a 5-atom Pd cluster on Ir(111), unreacted with the surface
functional: r2SCAN+rVV10
remark: this method missed its lab check
E(heaped or upright) − E(flat-lying): 1.22 eV